Calculated properties

| crystal | symmetry | functional | B0 [GPa] |
|---|---|---|---|
| Hf4BC3 | Pm-3m | GGA-PBEsol | 235 |